Relaxed structures from a DFT study of a regular Ga-O bond near the interface of Al2O3 on In0.5Ga0.5As(110)

They can include metastable forms and reference structures, such as a clean host or a free molecule. Learned potentials proposed many of the starting structures, and made any amorphous part.

A reaction's end (Al60As54Ga30H6In24O90), relaxed in HSE06:
264
Lattice="11.849 0 0 0 12.4576 0 0.4713 -0.3127 30.4117" pbc="T T T"
As 1.678 4.171 0.118
As 1.645 8.268 0.172
As 7.359 8.261 0.178
As 1.659 0.031 0.291
As 7.814 4.129 0.419
Ga 3.12 6.236 0.469
Ga 9.07 1.894 0.646
Ga 8.895 6.447 0.651
Ga 8.953 10.008 0.729
Ga 2.81 2.149 0.829
Ga 2.756 10.338 0.788
As 7.754 12.271 0.821
H 8.582 12.281 2.093
In 0.25 4.168 2.324
In 0.296 8.252 2.423
In 6.137 4.206 2.492
As 10.461 6.23 2.533
In 6.074 8.253 2.465
In 0.194 12.4 2.472
As 10.516 2.069 2.601
As 4.491 2.157 2.598
As 4.461 6.206 2.564
As 4.429 10.303 2.583
As 10.481 10.278 2.624
In 5.868 -0.02 2.688
As 1.715 4.174 4.541
As 1.749 -0.004 4.6
As 7.634 0.002 4.648
Ga 9.034 2.077 4.622
As 7.694 4.167 4.596
Ga 3.149 6.21 4.64
Ga 9.067 6.247 4.611
As 1.762 8.273 4.603
As 7.662 8.302 4.567
Ga 9.029 10.372 4.642
Ga 3.087 2.109 4.655
Ga 3.093 10.364 4.665
In 0.143 4.174 6.635
In 0.155 0.024 6.68
As 4.484 2.104 6.698
As 10.404 2.091 6.687
In 6.097 4.172 6.684
As 4.497 6.238 6.703
As 10.406 6.25 6.691
In 0.148 8.322 6.664
In 6.088 8.313 6.668
As 4.499 10.396 6.691
As 10.408 10.405 6.692
In 6.078 0.027 6.753
As 1.731 4.197 8.725
Ga 3.107 6.27 8.747
As 1.736 8.348 8.75
As 7.681 8.344 8.749
Ga 3.108 10.421 8.733
As 1.74 0.041 8.764
As 7.681 0.043 8.812
Ga 3.102 2.126 8.753
Ga 9.051 2.115 8.773
As 7.686 4.189 8.767
Ga 9.047 6.272 8.772
Ga 9.045 10.424 8.762
As 4.484 2.138 10.804
As 10.419 2.136 10.84
In 6.091 4.209 10.847
In 12.01 4.209 10.824
As 4.494 6.282 10.794
As 10.424 6.292 10.843
In 6.083 8.358 10.825
As 4.503 10.437 10.762
As 10.401 10.44 10.828
In 6.072 0.067 10.884
In 12.009 0.053 10.865
In 0.168 8.375 10.856
Ga 3.128 6.298 12.843
Ga 3.182 10.456 12.832
As 1.769 0.037 12.937
Ga 3.135 2.125 12.87
Ga 9.035 2.147 12.905
As 1.778 4.216 12.883
As 7.685 4.253 12.935
Ga 9.039 6.344 12.907
As 1.779 8.389 12.923
As 7.65 8.384 12.923
Ga 8.991 10.491 12.865
As 7.638 0.118 12.977
As 4.68 10.55 14.79
As 4.47 2.153 14.944
As 10.49 2.15 14.917
In 11.981 4.263 14.909
As 4.404 6.292 14.948
As 10.332 10.452 14.915
In 11.976 0.028 15.001
In 6.033 4.217 14.981
As 10.459 6.374 14.958
In 6.03 8.333 15
In 12.039 8.503 15.028
In 6.283 0.169 15.26
Ga 2.649 6.581 16.687
Ga 3.252 10.585 16.73
Ga 2.844 2.47 16.786
As 7.888 3.975 16.901
Ga 9.016 6.138 16.945
Ga 8.903 10.35 16.94
As 1.841 0.2 16.995
Ga 9.535 1.965 17.195
As 1.362 4.484 17.175
As 7.557 8.156 17.151
As 1.628 8.748 17.18
As 7.814 0.118 17.443
H 4.283 10.782 17.945
H 3.845 2.645 18.03
H 7.077 4.135 18.161
O 3.602 6.535 18.344
O 10.278 9.956 18.309
O 10.845 2.783 18.422
H 4.113 0.712 18.584
O 9.958 5.521 18.868
O 10.468 0.427 19.095
Al 11.309 4.406 19.093
O 5.105 4.044 19.269
Al 10.907 11.286 19.267
Al 2.048 -0.081 19.405
Al 3.856 5.202 19.426
O 3.757 0.867 19.469
Al 3.81 7.744 19.604
Al 6.989 8.398 19.623
O 5.102 8.932 19.578
Al 9.688 9.042 19.728
O 8.005 9.822 19.699
O 0.726 11.073 19.733
Al 11.17 1.77 19.95
O 8.704 7.604 19.871
Al 4.078 2.608 19.988
O 6.211 11.466 20.124
O 2.783 3.989 20.162
O 1.153 1.283 20.283
Al 8.985 5.979 20.265
O 3.094 10.98 20.259
O 0.673 5.559 20.417
O 2.218 8.157 20.382
Al 4.793 10.502 20.359
O 5.974 2.237 20.521
Al 1.751 9.876 20.493
Al 6.291 3.942 20.556
O 7.361 5.329 20.614
O 4.502 6.429 20.566
O 10.879 3.519 20.72
O 11.256 8.447 20.661
Al 6.242 0.58 20.809
O 10.025 10.643 20.8
Al 8.029 11.114 20.814
Al 0.714 7.242 20.924
O 7.987 0.427 21.155
O 6.659 7.902 21.407
Al 1.693 4.51 21.475
O 10.66 1.128 21.702
O 3.539 2.184 21.726
Al 5.917 6.276 21.651
Al 1.869 1.724 21.824
O 9.822 5.864 21.878
O 5.467 4.463 22.021
Al 11.136 9.857 22.001
O 5.144 0.34 22.111
O 4.941 10.107 22.141
Al 8.994 1.327 22.228
Al 10.191 4.12 22.24
O 1.129 9.846 22.152
O 7.725 10.403 22.44
O 1.106 3.134 22.512
O 8.715 3.063 22.607
Al 6.416 9.189 22.586
O 2.613 5.363 22.714
O 0.522 6.966 22.724
O 1.406 0.436 22.977
Al 4.788 1.918 23.034
Al 10.593 7.067 23.033
Al 11.453 0.35 23.065
O 5.157 6.556 23.209
O 10.394 8.795 23.213
O 11.017 11.168 23.306
Al 4.714 11.528 23.27
Al 4.307 4.975 23.386
O 8.921 0.37 23.722
O 11.096 4.302 23.733
Al 1.922 9.603 23.718
O 2.839 8.115 23.845
O 6.419 1.898 23.903
Al 1.931 6.539 23.916
Al 7.923 11.331 23.983
Al 7.572 3.227 24.117
O 4.26 3.365 24.098
O 4.062 0.682 24.214
O 6.095 8.677 24.218
O 3.162 10.837 24.151
O 6.221 11.627 24.201
Al 0.44 2.927 24.308
O 11.168 1.482 24.38
Al 4.476 7.603 24.431
Al 2.316 0.506 24.517
O 10.077 6.623 24.64
Al 10.69 9.979 24.618
O 6.925 4.687 24.665
O 3.548 5.965 24.923
O 0.666 9.629 24.925
O 2.034 2.182 24.97
O 8.844 10.218 24.974
Al 9.491 1.216 25.228
Al 5.965 0.604 25.285
Al 11.196 5.257 25.275
O 8.797 2.847 25.355
O 0.865 6.325 25.39
Al 3.669 2.719 25.61
O 12.06 3.77 25.87
Al 6.513 8.434 25.929
O 7.689 0.393 25.959
Al 3.288 10.973 25.994
O 2.018 -0.258 26.065
O 7.487 6.941 26.095
Al 9.235 6.957 26.171
O 4.779 8.106 26.153
Al 6.819 5.237 26.293
O 4.902 11.398 26.314
O 5.009 1.752 26.366
O 10.747 10.258 26.391
Al 3.742 5.549 26.654
O 2.96 3.924 26.758
O 10.158 5.573 26.771
O 2.49 9.653 26.84
Al 0.629 9.892 26.781
Al 8.954 10.034 26.794
O 10.057 1.346 26.882
O 7.107 9.749 26.936
O 5.335 5.359 27.067
Al 1.145 6.756 27.133
Al 8.952 2.981 27.157
Al 1.291 3.61 27.269
O 9.422 8.305 27.282
O 2.859 6.9 27.44
O 7.696 4.233 27.488
Al 3.696 8.507 27.543
O 12.122 8.215 27.579
Al 7.897 0.275 27.722
Al 5.729 10.671 27.696
O 0.922 1.918 27.836
Al 1.739 0.259 27.861
O 0.704 5.215 27.947
O 0.479 11.396 27.973
O 9.046 11.403 27.981
Al 4.953 1.147 28.099
O 3.385 0.492 28.232
Al 11.062 1.791 28.236
O 6.263 -0.19 28.303
O 8.013 1.922 28.276
O 10.376 3.438 28.313
Al 10.823 5.144 28.354
O 4.708 9.527 28.493
Al 10.639 8.199 28.613
Al 10.698 11.425 28.774
Al 6.931 3.252 28.867
O 5.415 2.495 29.065
O 10.491 6.551 29.343
O 10.68 0.649 29.495
O 10.567 9.758 29.479
H 4.671 5.938 29.734
